DFT results

Calculations on Rb5CuO2Te in P4/mmm with SevenNet-l3i5 (machine-learned potential) yield a frequency of the lowest Γ-point optical mode (negative values denote imaginary frequencies) of 35.29 cm^-1.
With SevenNet-0 (machine-learned potential), we obtain for A15 Ti3Pt (P = 3 GPa) a frequency of the lowest Γ-point optical mode (negative values denote imaginary frequencies) of 74.59 cm^-1.
With r2SCAN, we obtain for ordered Ga0.6Al0.4P0.2As0.8 in R3m, No. 160 (-1.6% strain applied along the [11-20] axis) a frequency of the lowest Γ-point optical mode (negative values denote imaginary frequencies) of 48.44 cm^-1.
With PET-MAD-S 1.6 (machine-learned potential), we obtain for Ti2Ru5Ir in Amm2 a frequency of the lowest Γ-point optical mode (negative values denote imaginary frequencies) of 90.09 cm^-1.
With PBEsol, we obtain for TiAgCu in I4mm a frequency of the lowest Γ-point optical mode (negative values denote imaginary frequencies) of 171.7 cm^-1.
With PBEsol, we obtain for Ca2PdCuN2 in Pmmm, No. 47 (remark: doubtful: it relaxed to a cell whose proportions differ from the given one's by over 8%) a frequency of the lowest Γ-point optical mode (negative values denote imaginary frequencies) of 87.78 cm^-1, an e-ph coupling constant of 0.073 and an electronic MFP λ_e (T = 300 K) of 28.51 nm.
Calculations on HfCoGe in P4/nmm, No. 129 with PBEsol yield a frequency of the lowest Γ-point optical mode (negative values denote imaginary frequencies) of 93.77 cm^-1.
With PBEsol, we obtain for CsF2 in I4/mmm, No. 139 a frequency of the lowest Γ-point optical mode (negative values denote imaginary frequencies) of 109.2 cm^-1.
Calculations on InZrCu4 in F-43m with PET-OMat-S (machine-learned potential) yield a frequency of the lowest Γ-point optical mode (negative values denote imaginary frequencies) of 93.25 cm^-1.
With PET-OMAD-S (machine-learned potential), we obtain for Mg4Pt2GaSi in P-6m2, No. 187 a frequency of the lowest Γ-point optical mode (negative values denote imaginary frequencies) of 69.27 cm^-1.
With PET-MAD-S 1.6 (machine-learned potential), we obtain for RbCs2As in Fm-3m, No. 225 a frequency of the lowest Γ-point optical mode (negative values denote imaginary frequencies) of 43.55 cm^-1.
Calculations on rhombohedral boron nitride (+2% isotropic strain within the (0001) plane) with GFN1-xTB (tight binding) yield a frequency of the lowest Γ-point optical mode (negative values denote imaginary frequencies) of 652.4 cm^-1.
Calculations on ordered In0.875Al0.125As in F-43m, No. 216 with PBEsol yield a frequency of the lowest Γ-point optical mode (negative values denote imaginary frequencies) of 40.49 cm^-1, a direction-averaged lattice contribution to the thermal conductivity at room temperature of 14.03 W/m-K and a Tr(κ_L)/3 at room temperature with zero isotopic mass variance of 14.05 W/m-K.
Calculations on damiaoite (PtIn2) (+1.5% strain applied along the [110] axis) with PBEsol yield a frequency of the lowest Γ-point optical mode (negative values denote imaginary frequencies) of 134.5 cm^-1.
Calculations on MoSbF6 in R-3 with PBEsol+U yield a frequency of the lowest Γ-point optical mode (negative values denote imaginary frequencies) of 100.4 cm^-1.
With r2SCAN, we obtain for Lu2NbBiO8 in C2, No. 5 a frequency of the lowest Γ-point optical mode (negative values denote imaginary frequencies) of 78.43 cm^-1, an average ε_∞ of 5.173 and an orientationally averaged refractive index in the long-wavelength limit of 2.274.
With r²SCAN+D3(BJ), we obtain for BiSCl in P3m1 a frequency of the lowest Γ-point optical mode (negative values denote imaginary frequencies) of 98.59 cm^-1, a direction-averaged lattice contribution to the thermal conductivity at room temperature of 2.582 W/m-K, a lattice contribution to the thermal conductivity normal to the c axis at room temperature of 3.394 W/m-K, a lattice thermal conductivity parallel to c (300 K) of 0.958 W/m-K and a Tr(κ_L)/3 at room temperature with zero isotopic mass variance of 2.589 W/m-K.
Calculations on ordered Cd0.25Hg0.75S0.25Te0.75 in R3m, No. 160 with LDA yield a frequency of the lowest Γ-point optical mode (negative values denote imaginary frequencies) of 16.84 cm^-1.
Calculations on Ba3La in Cmmm, No. 65 (using the Ba3Sr cell parameters) with r2SCAN yield a frequency of the lowest Γ-point optical mode (negative values denote imaginary frequencies) of 19.33 cm^-1.
Calculations on Mg3Cd3Se2Te4 in P3m1 (+1% biaxial strain in the (0001) plane, other dimensions held) with r2SCAN yield a frequency of the lowest Γ-point optical mode (negative values denote imaginary frequencies) of 21.40 cm^-1, an average ε_∞ of 5.854 and an orientationally averaged refractive index in the long-wavelength limit of 2.420.
With HSE12, we obtain for Pb4Si3C in P3m1, No. 156 a frequency of the lowest Γ-point optical mode (negative values denote imaginary frequencies) of 31.91 cm^-1.
Calculations on In5N4P in R3m, No. 160 (P = 10 GPa) with r2SCAN yield a frequency of the lowest Γ-point optical mode (negative values denote imaginary frequencies) of 28.43 cm^-1.
Calculations on SiSSe in Cmmm, No. 65 (P = 4 GPa) with rev-vdW-DF2 yield a frequency of the lowest Γ-point optical mode (negative values denote imaginary frequencies) of 57.70 cm^-1.
Calculations on Hf2CuPd in Fm-3m, No. 225 with LDA yield a frequency of the lowest Γ-point optical mode (negative values denote imaginary frequencies) of 98.28 cm^-1.
With PET-OMat-S (machine-learned potential), we obtain for CoInSn4 in P4/mmm, No. 123 a frequency of the lowest Γ-point optical mode (negative values denote imaginary frequencies) of 12.96 cm^-1.
With PBEsol, we obtain for AgSiP in R3m a frequency of the lowest Γ-point optical mode (negative values denote imaginary frequencies) of 79.17 cm^-1.
With SevenNet-0 (machine-learned potential), we obtain for TiMoRu3Co3 in P-4m2, No. 115 a frequency of the lowest Γ-point optical mode (negative values denote imaginary frequencies) of 80.69 cm^-1.
With PET-OMAD-S (machine-learned potential), we obtain for PbSnSSe in R3m, No. 160 (P = 2 GPa) a frequency of the lowest Γ-point optical mode (negative values denote imaginary frequencies) of 44.29 cm^-1.
Calculations on ordered Rb0.5K1.5NaP in P3m1, No. 156 (using the RbK3Na2As2 cell parameters) with HSE06 yield a frequency of the lowest Γ-point optical mode (negative values denote imaginary frequencies) of 57.91 cm^-1.
Calculations on SrLaPd2P2 in P-3m1, No. 164 with HSE06 yield a frequency of the lowest Γ-point optical mode (negative values denote imaginary frequencies) of 84.37 cm^-1.
Calculations on ScB3N4 in P-4m2 with PBEsol yield a frequency of the lowest Γ-point optical mode (negative values denote imaginary frequencies) of 69.62 cm^-1.
With PBEsol, we obtain for ordered RhAsTe0.75S0.25 in Cm, No. 8 (using the Rh4As4Se3S cell parameters) a frequency of the lowest Γ-point optical mode (negative values denote imaginary frequencies) of 106.7 cm^-1.